Calculated properties

Compound	Symmetry	Case	Theory	Remark	Result
YHfAg6	P4mm	-	r²SCAN	the magnetic order is undecided	maximum local magnetic moment 0.22 μB; saturation magnetisation μ_0M_s 0.00 T; absolute value of the spin polarization at E_F 0.00 %; magnetic energy difference ΔE = E_other − E_FM (lowest-energy other order) 0.0 meV per magnetic atom
CaMgInSiAs	P3m1	-	DD-RSH-CAM with spin-orbit coupling	-	calculated band gap E_g 0.8 eV
MgMn4N5	R-3m	-	r²SCAN	-	shear elastic modulus 137 GPa; elastic modulus 336 GPa
GeO2	I41/amd	Ga substitutional on Ge (GaGe)	r2SCAN, against HSE06's band edges	-	depth of the impurity acceptor level above the top of the valence band 1.44 eV; deepest defect level measured from the nearest band edge 1.44 eV